Computed values

* porous organosilicate glass (SiCOH) with a CH3:Si ratio of 2:3 (Si$_{27}$C$_{18}$O$_{45}$H$_{54}$ model), one Xe atom, at the bottleneck in one periodic cell, closest contact 3.01 Å between Xe of the gas and H of the glass, opening centred 2.39 Å from the nearest atom of the undisturbed structure: r²SCAN+rVV10 (remark: the glass is a bond-switching model; the gas only turns or shifts at the saddle; one of the path's saddles is unconfirmed, so the barrier may be too low; the top is approximate, as no saddle converged) hop distance over the barrier 0.2 angstrom, greatest start-to-end displacement of an atom of the glass matrix in the activated hop 0.6 angstrom, saddle-point energy of that single hop relative to its higher-energy endpoint (lower-precision settings) 0.20 eV, single-hop migration barrier from the deeper site (coarser settings) 0.21 eV
* breaking of the silicon-silicon bond in SiH$_2$F-SiH$_3$ (a molecular model of silicon) by liquid water, in neat water with 3 additional explicit waters, associative route: LC-ωPBE-D3(BJ)/SMD//B3LYP-D4 (remark: this method missed its lab check; the change with temperature is unreliable; the vibrations don't confirm a saddle) log10 k (Eyring, per bond, k in s⁻¹, 80 °C, pure water) -3.8, log10 k (Eyring, per bond, k in s⁻¹, 160 °C, pure water) -2.1
* As dangling bond (backed by two Ga and one As) near the interface of Al2O3 on As-terminated GaAs(001), 1.2 Å into the GaAs from interface 2, the lower As-terminated (001) face of GaAs against Al2O3, Fermi level at the VBM of GaAs, against H2 molecules: HSE06 (remark: one site in one model; not checked against measurements) E$_{form}$(q = -1) with respect to the H-passivated site 0.15 eV
* prereaction complex for the ligand exchange ZrCl$_4$(g) + Al(CH$_3$)$_3$(g) → Zr(CH$_3$)Cl$_3$(g) + Al(CH$_3$)$_2$Cl(g), S = 0: PW6B95-D3(BJ)//ωB97X-D3(BJ) (remark: not checked against measurements) H − H(separated reactants) at 298 K -79.5 kJ mol⁻¹
* a Si dangling bond (backed by three O) near the interface of SiO2 on the polar faces of 4H-SiC, 4.6 Å into the amorphous SiO2 from interface 1, the Si face, (0001), of 4H-SiC against SiO2, total charge 0, reaction: Si• + HF → Si-F + H: RPBE (remark: one path at one site in one model; the released atom ends up bonded, not free; an end point may not be fully relaxed; the reactants have a lower arrangement; not checked against measurements) energy of the initial state with respect to the neutral dangling bond plus free HF 0.07 eV
* non-crystalline In-Ga oxide of metal composition In:Ga = 1:5, O atom (neighbours Ga at 1.89 Å (which has 3 O), Ga at 2.03 Å (5 O), In at 2.29 Å (6 O); 2.49 Å from the defect) at an O vacancy (charge +1; the missing O was bonded to 3 Ga; nearest metals Ga at 1.6 Å, Ga at 1.8 Å, Ga at 2.1 Å, Ga at 3.2 Å and Ga at 3.9 Å): HSE06 on r²SCAN geometries (remark: not checked against measurements; a learned potential made the glass; this form is never the stable one in HSE06) Fermi contact coupling A$_{iso}$ of ¹⁷O -45.7 MHz, smallest-magnitude principal component of the oxygen-17 hyperfine interaction -31.3 MHz, intermediate-magnitude principal value of the ¹⁷O hyperfine tensor -31.8 MHz, ¹⁷O hyperfine principal value (largest in magnitude) -74.0 MHz
* gas-phase protolysis Ru(EtCp)2 + HCOOH → Ru(EtCp)(HCOO) + EtCpH, EtCpH: 1-ethylcyclopentadiene: transition-state theory with Eckart tunneling on PBE0-D3(BJ)//ωB97X-D3(BJ) (remark: the same calculation in ωB97M-V missed its lab check on rates) log₁₀ of the rate coefficient in cm³ molecule⁻¹ s⁻¹ at 100 °C in the high-pressure limit -38.9, log₁₀ of the rate coefficient in cm³ molecule⁻¹ s⁻¹ at 200 °C in the high-pressure limit -33.8, log₁₀ of the rate coefficient in cm³ molecule⁻¹ s⁻¹ at 300 °C in the high-pressure limit -30.4, log₁₀ of the rate coefficient in cm³ molecule⁻¹ s⁻¹ at 400 °C in the high-pressure limit -28.0
* O-deficient site (V_O) with 2 F added, close to the a-Al$_2$O$_3$/a-InGaZnO$_4$ interface, 2.0 Å into the a-Al$_2$O$_3$ from interface 1: r2SCAN (remark: one site in one model; shallow levels aren't counted) stable charge state q for any E$_F$ in the a-InGaZnO$_4$ gap 0.00 e
* self-trapped holes (a peroxide at charge +2) in amorphous In-Ga oxide (In:Ga = 3:1), on atoms within a few Å of an O site at the top of the valence band, originally bonded to In at 2.02 Å, In at 2.05 Å, In at 2.10 Å, Fermi level at the conduction band minimum, against the perfect film: r2SCAN (remark: a learned potential made the glass; not checked against measurements, and a related check on crystals missed; a single hole may be bound too weakly; one site in one model) formation energy in charge state +1 1.37 eV
* adsorbed Ti(NH)I$_4$ on N/Ti-terminated TiN(100): rev-vdW-DF2 N–H bond distance in the adsorbate 1.02 angstrom
* tellurantimony (Sb$_2$Te$_3$), P$_{Te}$ center, Wyckoff 6c, CN = 3 (Sb), d$_{avg}$ = 3.00 Å: HSE06 (remark: this method missed its lab check) maximum stable charge state, q$_{max}$ 0.00 e, q$_{min}$ (lowest stable charge state) -1 e
* amorphous InGaZnO4 (cooled at 270 K/ps), Ga atom (bonded to 5 O; 3.82 Å from the defect) at interstitial H (charge -1; as H on metal; nearest metals Zn at 1.6 Å, In at 1.8 Å, Zn at 3.0 Å, Ga at 3.2 Å and In at 3.3 Å): HSE06 on r²SCAN geometries (remark: such values missed their lab check; a learned potential made the glass; usually not the lowest form at this charge; includes a lasting rearrangement of the glass) ⁷¹Ga quadrupole coupling constant (C_Q) -15.1 MHz